Computed values

Formula & Space group & System & Functional & Remark & Result \\
\hline
Pd$_{2}$Te$_{2}$I$_{3}$Br & Pm, no. 6 & - & GAM & doubtful: it includes the strain energy of another functional's geometry & PdTeI$_{2}$–PdTeBr$_{2}$ mixing energy (P21/m endmembers as reference) 0.437 meV atom⁻¹ \\
Ga$_{3}$AlP$_{2}$Sb$_{2}$ & Cmm2, no. 35 & +1.5% [001] uniaxial strain & rVV10+SOC & without LO-TO splitting & ω$_{max}$(Γ) 363 cm^-1 \\
Mo3PtGeSi3 & P4mm & - & r2SCAN & - & mean atomic volume 14.2 Å^3/atom \\
Cd$_{2}$Zn$_{3}$Se$_{3}$Te$_{2}$ & R3m, no. 160 & -0.5% biaxial strain parallel to (11$\bar{2}$0) & WC & doubtful: the gap is so narrow that the bands may be crossed or inverted & computed bandgap 0.06 eV \\